## Ru in P6_3/mmc, Ru-site Ti at the energy barrier top for 1/3[-12-10] shear on (10-10)
PBEsol on r2SCAN geometries results
remark: not checked against measurements; the reference site may not be converged
E_seg at the site nearest the fault plane, negative for binding: -0.462 eV

## yttrium aluminum nitride (YAl3N4) in Cm, chromium substituting for yttrium (CrY), ordered alloy
HSE results
distance between Cr and its nearest neighbor N in the +2 charge state: 1.76 Å
off-center distance of the Cr dopant, charge state +2: 0.04 Å
distance between Cr and its nearest neighbor N in the +1 charge state: 1.81 Å
off-center distance of the Cr dopant, charge state +1: 0.02 Å
distance between Cr and its nearest neighbor N in the 0 charge state: 1.92 Å
off-center distance of the Cr dopant, charge state 0: 0.03 Å

## wurtzite GaN, nitrogen self-interstitial adjacent to boron substituting for gallium (N(i)–B(Ga)), charge 0, spin 1/2, about Cs symmetry, nucleus: N with 1 N at 1.35 Å and 3 Ga at 1.94 to 2.01 Å, 1.35 Å from the atom with the most spin
HSE results
¹⁴N HFC principal value Aii (lowest in magnitude): -5.40 MHz
principal component of A(¹⁴N) with the second-largest magnitude: -6.43 MHz
principal ¹⁴N hyperfine coupling constant of largest magnitude: 31.4 MHz
core polarisation term of the ¹⁴N isotropic HFCC: -11.7 MHz

## Zn0.67Mg0.33O:S (wurtzite, 2.08% of anion sites substituted), zero stress, one Zn32Mg16O47S special quasirandom structure (SQS)
DFT-LDA results
remark: not checked against measurements
thickness coupling coefficient kt²: 12.2 %

## monoclinic HfO2, nitrogen interstitial adjacent to a hydrogen interstitial (N(i)–H(i)), spin magnetic moments of 1 and 0 μB in charge states -1 and -2, respectively, metastable in charge state -2
HSE results
remark: one charge is never the lowest (negative U); the same atoms are lower as another defect; the host also self-traps holes; such values missed their lab check
spectral width of the emission at T = 0 K (h⁺ capture, initial q = -2): 0.53 eV

## α-cristobalite SiO2(101) with 4.9 single silanols per nm², reaction O-SiMe3* + WF6 → O-WF5* + SiMe3F (inhibitor's displacement; following O-H* + SiMe3(NMe2) → O-SiMe3* + HNMe2; the grafted Si is bonded to one O of the surface), 1.63 nm² cell
HSE06-D3(BJ)//r2SCAN+rVV10 results
remark: not checked against measurements
precursor-state adsorption energy before reaction (negative = bound): -0.45 eV
E_rxn (separated products vs. separated reactants): -0.29 eV
energy of the adsorbed products relative to the separated reactants, before desorption: -0.84 eV
energy required to desorb the gaseous product: 0.54 eV

## rutile TiO2, (111) film at +3% biaxial strain, space group Cc
HSE06 on r2SCAN+rVV10 geometries results
remark: not checked against measurements
computed electronic band gap: 3.51 eV

## HMe-amd adsorbed on Co(0001), HMe-amd: N,N'-dimethylacetamidine
detailed balance with unit sticking on rev-vdW-DF2 results
remark: this method missed its lab check on binding energies
lg(k_des/s⁻¹) at T = 200 °C: 3.8
lg(k_des/s⁻¹) at T = 300 °C: 6.5
lg(k_des/s⁻¹) at T = 400 °C: 8.4

## thermal atomic layer deposition of Mo on Mo(110) from MoF5 and HCOOH, with MoF5 dosed first, doses: 10 Pa for 2 s then 100 Pa for 10 s, with 5 s purges
a mean-field microkinetic model on rev-vdW-DF2 (worse than guessing on published processes) results
remark: this model missed its lab check; saturation is unsure, as dense layers rebuild the surface; no growth of Mo, with solid MoO2 favoured; that may be false, as this functional puts deposition too far uphill
net growth per cycle (GPC) of Mo at 300 °C: 0.00 atoms/nm²
net growth per cycle (GPC) of Mo at 400 °C: 0.00 atoms/nm²

## amorphous Ga-Zn oxide (Ga:Zn = 5:1), O atom (bonded to 3 Ga; 3.63 Å from the defect) at an O vacancy (charge 0; the missing O was bonded to 3 Ga; nearest metals Ga at 1.5 Å, Ga at 1.9 Å, Ga at 2.5 Å, Ga at 3.1 Å and Ga at 3.5 Å)
r²SCAN results
remark: such values missed their lab check; a learned potential made the glass
NQCC C_Q for ¹⁷O: 5.20 MHz
EFG asymmetry parameter η: 0.39

## amorphous MgSiO3, reaction Si-O + HF → Si-F + H-O of one molecule with one Si-O bond, at one 1.62 Å bond picked as typical, with the attacked Si bonded to 4 O, and the leaving O to 1 Si and 2 Mg at angles of 98° and 130° to the bond
transition-state theory on r2SCAN+rVV10 results
remark: not checked against measurements; a learned potential made the glass; other bonds change too; the highest of 2 saddles; includes the molecule's move from another atom, where it may react more easily; rough, as the saddle's unstable mode wasn't resolved; no tunnelling or back reaction
common logarithm of the preexponential factor A in s⁻¹ (T = 25 °C, zero-point contribution included): 11.2
common logarithm of the preexponential factor A in s⁻¹ (T = 400 °C, zero-point contribution included): 12.1
common logarithm of the preexponential factor A in s⁻¹ (T = 900 °C, zero-point contribution included): 12.4

## pristine CoO(100) surface, ligand transfer O* + SF4 → O-SF3* + F*, which hands F to a top Co atom (originally bonded to 5 O), A = 1.42 nm² per surface cell
rev-vdW-DF2//r2SCAN+rVV10 results
remark: not checked against measurements
ΔE_rxn (separated reactants → product): -1.26 eV
reaction energy relative to the separated reactants, at the most favorable site found: -1.66 eV